{"formula": "reaction Ti(Cp)* → Ti(cyclo[CCHCHCHCH])* + H* on Si-terminated C54-TiSi2(111)", "xc": "harmonic transition-state theory on r²SCAN+rVV10//rev-vdW-DF2", "remark": "the same calculation in rev-vdW-DF2 missed its lab check on barriers; the barrier may be too low, as DFT didn't follow the whole path", "log10 of the forward rate coefficient in s⁻¹ at 200 °C": -7.1, "log10 of the forward rate coefficient in s⁻¹ at 300 °C": -3.7, "log10 of the forward rate coefficient in s⁻¹ at 400 °C": -1.3, "log10 of the reverse rate constant in s⁻¹ at 300 °C, per site at unit coverages": 1.5}
{"formula": "reaction Co(iPr-amd)2* → Co(iPr-amd)* + iPr-amd* on Co(0001)", "case": "iPr-amd: N,N'-diisopropylacetamidinate", "xc": "harmonic transition-state theory on optB88-vdW//rev-vdW-DF2", "remark": "the same calculation in rev-vdW-DF2 missed its lab check on barriers; DFT didn't follow the whole path", "log10 of the forward rate coefficient in s⁻¹ at 200 °C": 4.3, "log10 of the forward rate coefficient in s⁻¹ at 300 °C": 5.7, "log10 of the forward rate coefficient in s⁻¹ at 400 °C": 6.7, "log10 of the reverse rate constant in s⁻¹ at 300 °C, per site at unit coverages": 1.8, "log10 of the probability of reaction per surface impingement from the gas at 300 °C": 0.0}
{"formula": "the reaction MoO2* → MoO* + O* on Mo(111)", "xc": "harmonic transition-state theory on optB88-vdW//rev-vdW-DF2", "remark": "the same calculation in rev-vdW-DF2 missed its lab check on barriers", "log10 of the forward rate coefficient in s⁻¹ at 200 °C": 1.4, "log10 of the forward rate coefficient in s⁻¹ at 300 °C": 3.5, "log10 of the forward rate coefficient in s⁻¹ at 400 °C": 4.9, "log10 of the reverse rate constant in s⁻¹ at 300 °C, per site at unit coverages": 7.3}
{"formula": "scission of surface-bound CHCHCHC into surface-bound CHCHC and CH on Ru(10-11)", "xc": "harmonic transition-state theory on rev-vdW-DF2", "remark": "this method missed its lab check on barriers", "log10 of the forward rate coefficient in s⁻¹ at 200 °C": 5.3, "log10 of the forward rate coefficient in s⁻¹ at 300 °C": 6.7, "log10 of the forward rate coefficient in s⁻¹ at 400 °C": 7.6, "log10 of the reverse rate constant in s⁻¹ at 300 °C, per site at unit coverages": 1.3}
{"formula": "reaction Rh(acac)(CO)2* + H* → Rh(CO)2* + Hacac* on Rh(111)", "case": "Hacac: acetylacetone (enol), acac: acetylacetonate", "xc": "harmonic transition-state theory on r²SCAN+rVV10//rev-vdW-DF2", "remark": "the same calculation in rev-vdW-DF2 missed its lab check on barriers; the saddle is only one stage's, and another may be higher; DFT didn't follow the whole path; the slab's lower magnetic state isn't used", "common logarithm of the rate constant of the forward reaction in s⁻¹ per site, at 200 °C and unit coverages": -3.0, "common logarithm of the rate constant of the forward reaction in s⁻¹ per site, at 300 °C and unit coverages": -0.1, "common logarithm of the rate constant of the forward reaction in s⁻¹ per site, at 400 °C and unit coverages": 1.9, "log10 of the reverse rate constant in s⁻¹ at 300 °C, per site at unit coverages": 4.4}
{"formula": "acac_ad + HCOOH_ad → Hacac_ad + HCOO_ad on the (111) surface of Ir", "case": "Hacac: acetylacetone (enol), acac: acetylacetonate", "xc": "harmonic transition-state theory on r²SCAN+rVV10//rev-vdW-DF2", "remark": "the same calculation in rev-vdW-DF2 missed its lab check on barriers", "common logarithm of the rate constant of the forward reaction in s⁻¹ per site, at 200 °C and unit coverages": 12.3, "common logarithm of the rate constant of the forward reaction in s⁻¹ per site, at 300 °C and unit coverages": 12.3, "common logarithm of the rate constant of the forward reaction in s⁻¹ per site, at 400 °C and unit coverages": 12.3, "log10 of the reverse rate constant in s⁻¹ at 300 °C, per site at unit coverages": 7.6}
{"formula": "conversion of adsorbed Al(CH3)3 and adsorbed ScI3 into adsorbed Al(CH3)3I and adsorbed ScI2 on Al/Sc-terminated Al3Sc(111)", "xc": "harmonic transition-state theory on optB88-vdW//rev-vdW-DF2", "remark": "the same calculation in rev-vdW-DF2 missed its lab check on barriers; the saddle is only one stage's, and another may be higher; DFT didn't follow the whole path", "common logarithm of the rate constant of the forward reaction in s⁻¹ per site, at 200 °C and unit coverages": 3.0, "common logarithm of the rate constant of the forward reaction in s⁻¹ per site, at 300 °C and unit coverages": 5.0, "common logarithm of the rate constant of the forward reaction in s⁻¹ per site, at 400 °C and unit coverages": 6.3}
{"formula": "COOH* decomposition to CO* + OH* on an Si-terminated IrSi(011) slab with axes labelled so that b < a < c", "xc": "harmonic transition-state theory on rev-vdW-DF2", "remark": "this method missed its lab check on barriers; the saddle is mainly another motion than the bond's breaking", "log10 of the forward rate coefficient in s⁻¹ at 200 °C": 3.1, "log10 of the forward rate coefficient in s⁻¹ at 300 °C": 5.0, "log10 of the forward rate coefficient in s⁻¹ at 400 °C": 6.2, "log10 of the reverse rate constant in s⁻¹ at 300 °C, per site at unit coverages": -3.6}